Simulation summary

monoclinic BiO2(111) slab [C2/c] | r2SCAN+rVV10 (remark: a learned potential puts a cut that couldn't be used 0.07 J/m² lower) | semilocal ionisation energy: 7.72 eV | semilocal electron affinity: 5.87 eV
tetragonal BaTaO2N(201) slab [P4/mmm], atoms: as cut | r2SCAN+rVV10 | semilocal ionisation energy: 3.92 eV | semilocal electron affinity: 3.22 eV
orthorhombic Mg4TiN4(100) slab [Cmcm] | DFT-r2SCAN | semilocal ionisation energy: 4.49 eV | semilocal electron affinity: 1.95 eV
trigonal MgZn2N2(0001) slab [P-3m1] | r2SCAN+rVV10 | semilocal ionisation energy: 3.77 eV | semilocal electron affinity: 2.92 eV
ilmenite MgSnO3(11-20) slab, against: InP | DFT-r2SCAN | semilocal ionisation energy: 8.25 eV | semilocal electron affinity: 4.71 eV
triclinic Ga2GeO5(010) slab [P-1] | r2SCAN+rVV10 (remark: about 0.6 eV less on a face of like energy) | semilocal ionisation energy: 8.16 eV | semilocal electron affinity: 4.70 eV
orthorhombic LiBaYTe3(011) slab [Cmcm], atoms: as cut | r2SCAN+rVV10 | semilocal ionisation energy: 4.83 eV | semilocal electron affinity: 3.60 eV
tetragonal NaZnAs(001) slab [P4/nmm], against: CdTe | r2SCAN+rVV10 | semilocal ionisation energy: 2.52 eV | semilocal electron affinity: 1.57 eV
zinc-blende InP [F-43m], (110) surface | r2SCAN+rVV10 | semilocal ionisation energy: 5.36 eV | semilocal electron affinity: 4.14 eV [expt.: ionisation energy = 5.69 eV (zincblende, (110) face, 300 K, photoemission), electron affinity = 4.38 eV (single crystal, (110) face, photoelectric threshold minus gap)]
Tl2PbBe2F8 [R-3m], (11-20) surface, against: GaAs | r2SCAN+rVV10 (remark: the crystal distorts in a learned potential) | semilocal ionisation energy: 7.72 eV | semilocal electron affinity: 2.72 eV
CaGeO3 [Cmcm], (130) surface, atoms: as cut | r2SCAN+rVV10 | semilocal ionisation energy: 5.17 eV | semilocal electron affinity: 1.68 eV
CuHg2AlSe4 [I-42m], (001) surface, against: water | r2SCAN+rVV10 | semilocal ionisation energy: 5.00 eV | semilocal electron affinity: 4.80 eV
monoclinic CuCdGaS3(010) slab [Cm], atoms: as cut, against: water | r2SCAN+rVV10 | semilocal ionisation energy: 4.61 eV | semilocal electron affinity: 4.03 eV
rhombohedral InAsO3(0001) slab [R-3] | r2SCAN+rVV10 | semilocal ionisation energy: 6.13 eV | semilocal electron affinity: 2.83 eV
trigonal ZnAlSbTe(11-20) slab [P3m1] | r2SCAN+rVV10 | semilocal ionisation energy: 4.83 eV | semilocal electron affinity: 3.62 eV
tetragonal BiScO4(100) slab [I41md] | r2SCAN+rVV10 | semilocal ionisation energy: 7.76 eV | semilocal electron affinity: 7.32 eV
CaGe2O5 [Cmce], (001) surface | r2SCAN+rVV10 (remark: the crystal distorts in a learned potential) | semilocal ionisation energy: 6.47 eV | semilocal electron affinity: 3.30 eV
orthorhombic HfZr2N4(001) slab [Pnma] | DFT-r2SCAN | semilocal ionisation energy: 5.37 eV | semilocal electron affinity: 5.24 eV
orthorhombic RbPrCdTe3(010) slab [Cmcm], atoms: as cut | r2SCAN+rVV10 (remark: 4f levels left out) | semilocal ionisation energy: 2.94 eV | semilocal electron affinity: 1.21 eV
Zr3GeO8 [I-42m], (112) surface | DFT-r2SCAN (remark: from the mean of two faces 0.8 eV apart) | semilocal ionisation energy: 7.87 eV | semilocal electron affinity: 3.27 eV
monoclinic GaAl2N3(101) slab [Cm], against: GaN | r2SCAN+rVV10 | semilocal ionisation energy: 6.16 eV | semilocal electron affinity: 2.28 eV
tetragonal Mg4TeSe2S(100) slab [P-4m2], atoms: as cut | r2SCAN+rVV10 | semilocal ionisation energy: 4.83 eV | semilocal electron affinity: 2.34 eV
rhombohedral Sr3Al2O6(01-12) slab [R-3m] | DFT-r2SCAN (remark: the crystal distorts in a learned potential) | semilocal ionisation energy: 3.72 eV | semilocal electron affinity: -0.27 eV
rhombohedral CaHf(BO3)2(01-12) slab [R-3], atoms: as cut | r2SCAN+rVV10 | semilocal ionisation energy: 6.37 eV | semilocal electron affinity: 0.66 eV
triclinic Bi2AsS2(001) slab [P-1] | r2SCAN+rVV10 | semilocal ionisation energy: 5.79 eV | semilocal electron affinity: 5.10 eV
monoclinic Ag3VO4(11-1) slab, atoms: as cut, against: SiC | DFT-r2SCAN | semilocal ionisation energy: 5.36 eV | semilocal electron affinity: 3.95 eV
SnSe2 [I-42d], (110) surface, atoms: as cut | r2SCAN+rVV10 | semilocal ionisation energy: 6.08 eV | semilocal electron affinity: 4.58 eV [expt.: SnSe2 (P-3m1): electron affinity = 5.18 eV (n-type)]
rhombohedral CaZrN2(10-14) slab [R-3m], atoms: as cut | DFT-r2SCAN | semilocal ionisation energy: 3.82 eV | semilocal electron affinity: 2.99 eV
orthorhombic Sr2Ta2O7(010) slab [Cmcm], atoms: as cut | r2SCAN+rVV10 | semilocal ionisation energy: 4.36 eV | semilocal electron affinity: 0.92 eV
rhombohedral Cs2AgAl3F12(0001) slab [R-3m], atoms: as cut | r2SCAN+rVV10 | semilocal ionisation energy: 4.19 eV | semilocal electron affinity: -0.05 eV
tetragonal LiCrGeO4(110) slab [P4322] | r2SCAN+U+rVV10 | semilocal ionisation energy: 6.07 eV | semilocal electron affinity: 2.29 eV
orthorhombic Bi5Ta3O15(100) slab [Pnc2], atoms: as cut | r2SCAN+rVV10 (remark: from the mean of two faces 0.8 eV apart) | semilocal ionisation energy: 3.49 eV | semilocal electron affinity: 1.64 eV